Relaxed structures from a DFT study of these cases:
- an N dangling bond (backed by three Ga) with O in place of the N near the interface of HfO2 on GaN(0001)
- an N dangling bond (backed by three Ga) near the interface of HfO2 on GaN(0001)

They can include metastable forms and reference structures, such as a clean host or a free molecule. Learned potentials proposed many of the starting structures, and made any amorphous part.

A periodic cell (Ga75H3Hf36N74O74), relaxed in HSE06:
262
Lattice="11.4785 0 0 -0.4415 11.47 0 0.3635 -0.1144 23.3649" pbc="T T T"
N 6.738 0.407 0.092
N 8.961 2.583 0.093
N 5.782 3.362 0.089
N 2.569 3.965 0.117
N 4.899 6.383 0.125
N 1.838 7.018 0.144
N 10.249 7.885 0.101
N 0.978 10.246 0.124
N 0.556 1.573 0.202
N 10.978 4.722 0.16
N 7.008 8.646 0.208
N 4.163 9.34 0.223
N 8.012 5.628 0.274
N 3.671 0.967 0.372
O 9.339 10.927 0.409
Ga 4.378 4.561 0.722
Ga 0.557 8.42 0.709
Ga 8.826 9.094 0.708
Ga 8.499 0.83 0.786
Ga 10.736 2.909 0.832
Ga 7.551 3.776 0.784
Ga 1.265 5.255 0.803
Ga 9.835 6.111 0.829
Ga 2.79 10.588 0.772
Ga 5.397 1.613 0.879
Ga 2.244 2.188 0.899
Ga 6.64 6.861 0.945
Ga 3.557 7.6 0.895
Ga 5.837 10.072 0.851
Ga -0.342 11.377 0.997
N 4.446 4.569 2.721
N 0.515 8.385 2.712
N 8.884 9.131 2.717
N 8.47 0.759 2.754
N 5.381 1.534 2.809
N 2.269 2.251 2.834
N 10.68 2.999 2.798
N 7.577 3.81 2.757
N 1.36 5.312 2.766
N 9.779 6.098 2.782
N 6.668 6.852 2.848
N 3.579 7.615 2.822
N 5.826 9.971 2.803
N 2.729 10.66 2.764
N -0.374 11.408 2.891
Ga 6.715 0.268 3.431
Ga 3.61 0.972 3.41
Ga 8.903 2.531 3.413
Ga 5.799 3.33 3.396
Ga 2.698 4.053 3.404
Ga 11.086 4.799 3.414
Ga 8.022 5.584 3.429
Ga 4.891 6.329 3.428
Ga 1.799 7.098 3.402
Ga 10.224 7.892 3.382
Ga 7.134 8.661 3.41
Ga 4.058 9.412 3.407
Ga 0.983 10.132 3.43
Ga 9.308 10.906 3.405
Ga 0.506 1.742 3.467
N 6.705 0.235 5.373
N 3.604 0.985 5.361
N 0.5 1.757 5.406
N 8.901 2.523 5.376
N 5.807 3.306 5.351
N 2.708 4.06 5.364
N 11.093 4.814 5.378
N 8.014 5.589 5.381
N 4.912 6.35 5.375
N 1.815 7.107 5.366
N 10.217 7.883 5.354
N 7.134 8.644 5.367
N 4.048 9.4 5.365
N 0.956 10.154 5.383
N 9.326 10.922 5.364
Ga 8.466 0.734 6.014
Ga 5.374 1.508 5.971
Ga 2.278 2.264 5.984
Ga 10.661 3.038 6.033
Ga 7.576 3.801 5.996
Ga 4.477 4.568 5.992
Ga 1.378 5.327 6.009
Ga 9.781 6.103 6.01
Ga 6.68 6.867 6.006
Ga 3.583 7.624 5.999
Ga 0.495 8.377 6.018
Ga 8.893 9.147 6.021
Ga 5.811 9.916 6
Ga 2.724 10.671 5.999
Ga 11.094 11.431 5.996
N 11.537 -0.02 7.95
N 5.384 1.492 7.911
N 2.28 2.267 7.929
N 7.585 3.797 7.949
N 4.489 4.569 7.936
N 2.718 10.674 7.946
N 8.468 0.721 7.968
N 10.67 3.044 8.007
N 1.38 5.331 7.977
N 9.776 6.101 7.975
N 6.676 6.872 7.968
N 3.579 7.624 7.962
N 0.487 8.38 7.977
N 8.893 9.153 7.98
N 5.803 9.909 7.95
Ga 3.619 0.998 8.539
Ga 5.807 3.272 8.534
Ga 2.727 4.046 8.546
Ga 6.691 0.214 8.583
Ga 0.532 1.747 8.593
Ga 8.892 2.503 8.582
Ga 11.094 4.845 8.637
Ga 8.002 5.593 8.583
Ga 4.906 6.353 8.594
Ga 1.819 7.119 8.607
Ga 10.196 7.88 8.644
Ga 7.126 8.659 8.632
Ga 4.044 9.407 8.595
Ga 0.941 10.181 8.565
Ga 9.354 10.926 8.637
N 6.698 0.2 10.529
N 3.641 1.008 10.463
N 5.813 3.253 10.461
N 2.76 4.037 10.484
N 7.978 5.587 10.534
N 0.935 10.197 10.5
N 0.564 1.763 10.566
N 8.89 2.483 10.553
N 11.102 4.855 10.649
N 4.878 6.354 10.561
N 1.797 7.117 10.591
N 10.188 7.88 10.602
N 7.114 8.675 10.585
N 4.029 9.416 10.551
N 9.378 10.935 10.601
Ga 2.366 2.267 11.127
Ga 10.672 3.026 11.069
Ga 7.547 3.784 11.051
Ga 4.523 4.526 11.116
Ga 1.465 5.28 11.134
Ga 6.666 6.892 11.144
Ga 0.468 8.449 11.122
Ga 2.705 10.718 11.086
Ga 8.441 0.668 11.162
Ga 5.394 1.489 11.161
Ga 3.565 7.655 11.191
Ga 11.579 -0.021 11.254
Ga 9.702 6.121 11.296
Ga 8.878 9.158 11.336
Ga 5.771 9.938 11.265
O 10.595 2.787 12.919
O 7.511 3.681 12.921
O 4.791 4.223 12.943
O 2.051 5.275 12.949
H 8.853 9.251 12.891
O 2.499 11.029 12.869
O 5.364 1.269 12.963
O 2.493 2.397 13.022
O 6.405 6.892 12.987
O 0.634 8.631 12.996
O 0.331 0.086 13.126
O 8.307 0.61 13.084
O 9.27 6.246 13.07
O 3.394 7.867 13.077
O 5.649 9.918 13.126
Hf 8.812 2.47 13.896
Hf 1.537 7.055 13.898
Hf 0.69 1.934 13.99
Hf 6.427 5.095 14.085
Hf 3.914 0.828 14.169
Hf 5.142 8.039 14.184
Hf 3.334 4.346 14.334
Hf 1.224 10.208 14.343
O 4.699 6.034 14.611
Hf 6.876 11.091 14.61
O 11.442 5.999 14.696
O 8.992 4.1 15.044
Hf 9.43 6.195 15.006
O 6.81 9.016 14.992
O 1.876 0.813 15.151
O 1.476 3.42 15.206
O 3.079 10.464 15.173
O 10.457 1.84 15.367
O 2.416 5.918 15.431
O 5.568 0.386 15.548
O 7.736 1.708 15.492
O 3.97 2.535 15.45
O 1.448 8.292 15.48
O 7.432 6.287 15.553
O 6.022 4.09 15.777
O 11.328 10.175 15.815
O 8.536 10.748 15.873
O 4.285 8.388 16.111
O 9.685 7.953 16.227
Hf 0.697 4.963 16.335
Hf 10.71 0.185 16.694
Hf 6.016 2.225 16.698
Hf 7.841 8.887 16.67
Hf 9.381 3.152 16.892
O 9.975 5.275 16.857
Hf 4.192 10.395 16.862
Hf 2.531 2.221 17.043
Hf 2.98 7.137 17.008
Hf -0.011 8.597 17.185
O 6.229 10.167 17.158
O 4.658 5.868 17.314
O 2.428 4.35 17.369
Hf 6.685 5.463 17.409
O 0.84 1.229 17.548
O 0.731 6.609 17.508
O 7.547 3.451 17.567
O 11.371 3.641 17.643
O 3.546 0.522 17.711
O 6.931 7.5 17.887
O 2.054 8.903 17.871
O 9.808 1.461 18.038
O 4.43 2.834 18.096
O 10.614 10.208 18.207
O 6.104 0.921 18.351
O 8.196 9.583 18.689
Hf 3.834 4.74 18.797
O 8.411 5.787 18.836
Hf 10.377 5.608 18.869
O 4.412 9.852 18.857
O 3.078 6.724 19.072
O 10.424 7.638 19.123
Hf 11.532 2.265 19.201
O 5.875 4.845 19.239
Hf 6.372 10.573 19.179
O 2.153 2.712 19.33
Hf 4.325 1.157 19.617
O 10.073 3.713 19.666
Hf 7.914 7.593 19.71
Hf 2.846 8.932 19.725
Hf 9.636 10.483 19.995
O 11.388 0.573 20.321
O 8.344 0.176 20.433
O 6.434 8.911 20.436
O 2.326 10.709 20.374
O 5.707 0.068 20.747
O 5.548 2.51 20.694
O 1.384 5.109 20.747
O 1.356 7.878 20.849
O 3.921 4.708 20.956
O 9.038 8.732 21.009
Hf 6.165 4.411 21.144
O 10.083 5.889 21.08
O 4 7.929 21.136
O 6.889 6.462 21.181
O 11.183 9.849 21.217
O 2.951 1.47 21.348
O 11.694 2.854 21.301
O 7.935 3.409 21.29
Hf 10.843 7.831 21.294
Hf 2.16 3.34 21.43
Hf 2.645 6.437 21.43
Hf 7.089 1.343 21.504
Hf 1.415 -0.06 21.622
Hf 10.005 3.918 21.687
Hf 5.78 8.023 22.064
H 8.272 5.747 22.649
H 3.976 0.957 22.72

A periodic cell (Ga75H3Hf36N74O74, charge +1, net moment 1 μB), relaxed in HSE06:
262
Lattice="11.4785 0 0 -0.4415 11.47 0 0.3635 -0.1144 23.3649" pbc="T T T"
N 6.732 0.411 0.084
N 8.956 2.584 0.1
N 5.778 3.367 0.081
N 2.561 3.969 0.114
N 4.899 6.377 0.111
N 1.811 7.011 0.114
N 10.236 7.881 0.1
N 0.95 10.252 0.134
N 0.54 1.568 0.21
N 10.964 4.717 0.16
N 6.978 8.636 0.175
N 7.999 5.631 0.277
N 3.652 0.983 0.386
N 4.075 9.376 0.387
O 9.315 10.924 0.395
Ga 4.37 4.549 0.719
Ga 0.543 8.416 0.712
Ga 8.82 9.09 0.696
Ga 8.497 0.841 0.791
Ga 10.727 2.911 0.845
Ga 7.546 3.776 0.788
Ga 1.248 5.253 0.788
Ga 9.823 6.105 0.831
Ga 5.883 10.104 0.805
Ga 5.384 1.625 0.873
Ga 2.219 2.209 0.907
Ga 3.512 7.521 0.867
Ga 2.679 10.672 0.869
Ga 6.626 6.846 0.963
Ga -0.377 11.381 1.002
N 4.432 4.574 2.715
N 0.498 8.392 2.709
N 8.858 9.133 2.701
N 8.45 0.759 2.75
N 5.363 1.541 2.801
N 2.25 2.26 2.839
N 10.665 3.002 2.803
N 7.564 3.813 2.756
N 1.346 5.319 2.755
N 9.765 6.1 2.78
N 3.564 7.621 2.792
N 5.791 9.968 2.751
N 2.698 10.678 2.809
N 6.652 6.854 2.851
N 11.08 11.41 2.894
Ga 6.691 0.273 3.421
Ga 3.595 0.999 3.431
Ga 8.888 2.534 3.418
Ga 5.786 3.337 3.399
Ga 2.682 4.063 3.407
Ga 11.075 4.803 3.418
Ga 8.012 5.583 3.435
Ga 4.873 6.331 3.43
Ga 1.778 7.101 3.402
Ga 10.204 7.893 3.381
Ga 7.114 8.663 3.405
Ga 4.032 9.412 3.414
Ga 9.285 10.907 3.41
Ga 0.489 1.745 3.477
Ga 0.943 10.133 3.455
N 5.795 3.311 5.349
N 10.203 7.888 5.349
N 6.688 0.234 5.359
N 3.592 0.994 5.37
N 0.488 1.76 5.41
N 8.888 2.526 5.376
N 2.696 4.066 5.363
N 11.082 4.819 5.377
N 8.002 5.594 5.38
N 4.897 6.355 5.37
N 1.803 7.113 5.36
N 7.117 8.652 5.355
N 4.035 9.403 5.359
N 0.939 10.158 5.394
N 9.31 10.924 5.363
Ga 8.45 0.736 6.013
Ga 5.365 1.513 5.974
Ga 2.264 2.273 5.993
Ga 10.649 3.043 6.037
Ga 7.564 3.806 6
Ga 4.465 4.572 5.995
Ga 1.367 5.333 6.012
Ga 9.77 6.107 6.013
Ga 6.667 6.872 6.005
Ga 3.57 7.627 6.005
Ga 0.481 8.378 6.024
Ga 8.879 9.15 6.022
Ga 5.797 9.92 6.004
Ga 2.71 10.677 6.003
Ga 11.078 11.437 6.005
N 5.379 1.497 7.91
N 2.273 2.273 7.934
N 7.578 3.802 7.948
N 4.482 4.574 7.935
N 5.795 9.913 7.947
N 2.71 10.68 7.947
N 11.529 -0.015 7.953
N 8.459 0.725 7.964
N 10.664 3.05 8.006
N 1.374 5.337 7.976
N 9.77 6.106 7.974
N 6.668 6.877 7.963
N 3.571 7.628 7.962
N 0.48 8.384 7.978
N 8.884 9.156 7.976
Ga 3.613 1.005 8.541
Ga 5.8 3.276 8.537
Ga 6.684 0.218 8.584
Ga 0.525 1.753 8.597
Ga 8.886 2.507 8.581
Ga 2.721 4.053 8.551
Ga 11.088 4.849 8.639
Ga 7.996 5.599 8.582
Ga 4.899 6.358 8.595
Ga 1.812 7.123 8.612
Ga 10.189 7.885 8.646
Ga 7.119 8.663 8.632
Ga 4.036 9.411 8.596
Ga 0.933 10.185 8.568
Ga 9.346 10.929 8.637
N 6.696 0.204 10.526
N 3.641 1.015 10.466
N 5.811 3.256 10.462
N 2.758 4.044 10.488
N 7.976 5.592 10.531
N 4.025 9.42 10.55
N 0.932 10.202 10.503
N 0.563 1.768 10.569
N 8.891 2.488 10.552
N 11.103 4.859 10.648
N 4.876 6.358 10.56
N 1.795 7.122 10.594
N 10.186 7.886 10.603
N 7.111 8.678 10.583
N 9.377 10.938 10.598
Ga 7.546 3.789 11.047
Ga 2.365 2.273 11.129
Ga 10.672 3.031 11.071
Ga 4.522 4.531 11.117
Ga 1.463 5.286 11.141
Ga 6.664 6.895 11.142
Ga 0.466 8.454 11.125
Ga 2.703 10.724 11.083
Ga 8.441 0.672 11.152
Ga 5.395 1.493 11.165
Ga 3.563 7.66 11.189
Ga 11.576 -0.014 11.254
Ga 9.702 6.125 11.29
Ga 8.874 9.163 11.335
Ga 5.768 9.941 11.259
O 10.604 2.793 12.923
O 7.517 3.685 12.919
O 4.796 4.225 12.946
H 8.847 9.255 12.891
O 2.505 11.041 12.866
O 5.381 1.266 12.969
O 2.498 2.41 13.026
O 2.057 5.283 12.959
O 6.408 6.889 12.986
O 0.645 8.635 13
O 0.338 0.098 13.128
O 8.319 0.614 13.071
O 9.283 6.242 13.067
O 3.401 7.868 13.079
O 5.648 9.923 13.12
Hf 8.816 2.473 13.887
Hf 1.554 7.066 13.908
Hf 0.702 1.944 13.992
Hf 6.436 5.094 14.085
Hf 3.926 0.828 14.171
Hf 5.148 8.034 14.18
Hf 3.343 4.354 14.334
Hf 1.229 10.22 14.331
O 4.708 6.03 14.62
Hf 6.875 11.097 14.579
O 11.462 6.003 14.703
O 8.998 4.097 15.046
Hf 9.447 6.189 14.998
O 6.813 9.02 14.976
O 1.891 0.82 15.15
O 1.49 3.423 15.23
O 3.086 10.457 15.167
O 10.465 1.848 15.376
O 2.433 5.936 15.45
O 7.729 1.698 15.466
O 3.987 2.537 15.451
O 7.45 6.283 15.544
O 1.441 8.304 15.495
O 5.575 0.371 15.553
O 6.036 4.091 15.789
O -0.146 10.188 15.803
O 8.539 10.753 15.866
O 4.287 8.374 16.118
O 9.71 7.955 16.217
Hf 0.72 4.98 16.343
Hf 7.861 8.889 16.635
Hf 10.714 0.188 16.69
Hf 6.036 2.213 16.694
O 10.006 5.273 16.849
Hf 9.409 3.157 16.887
Hf 4.197 10.383 16.854
Hf 2.546 2.222 17.038
Hf 3.01 7.129 17.044
Hf 0.014 8.606 17.153
O 6.234 10.132 17.164
O 4.681 5.877 17.346
O 2.452 4.371 17.387
Hf 6.716 5.445 17.401
O 0.849 1.24 17.543
O 7.572 3.426 17.557
O 0.748 6.614 17.552
O 3.546 0.508 17.701
O 11.395 3.668 17.676
O 6.988 7.479 17.861
O 2.091 8.893 17.894
O 9.827 1.463 18.041
O 4.439 2.812 18.096
O 10.656 10.202 18.204
O 6.112 0.9 18.355
O 8.237 9.572 18.664
Hf 3.874 4.705 18.798
O 8.44 5.737 18.818
Hf 10.414 5.573 18.872
O 4.418 9.881 18.87
O 10.341 7.613 19.142
Hf 11.548 2.259 19.199
O 5.907 4.797 19.232
O 3.164 6.754 19.163
Hf 6.398 10.546 19.163
O 2.172 2.7 19.333
Hf 4.325 1.088 19.609
Hf 8.024 7.578 19.632
O 10.084 3.693 19.677
Hf 2.869 8.965 19.753
Hf 9.663 10.469 19.986
O 11.384 0.576 20.335
O 8.36 0.144 20.419
O 6.471 8.84 20.368
O 2.332 10.752 20.357
O 5.551 2.462 20.693
O 1.398 5.116 20.734
O 5.726 0.019 20.756
O 1.359 7.881 20.823
O 3.944 4.697 20.956
O 9.047 8.738 21.028
Hf 6.188 4.334 21.13
O 10.102 5.87 21.088
O 6.952 6.404 21.147
O 11.211 9.842 21.208
O 0.242 2.854 21.308
O 7.951 3.355 21.281
Hf 10.848 7.824 21.299
O 4.009 8.061 21.305
O 2.955 1.467 21.372
Hf 2.185 3.341 21.416
Hf 2.669 6.445 21.37
Hf 7.106 1.301 21.482
Hf 1.405 -0.037 21.625
Hf 10.023 3.902 21.692
Hf 5.913 7.891 21.979
H 8.27 5.74 22.649
H 3.937 0.962 22.732
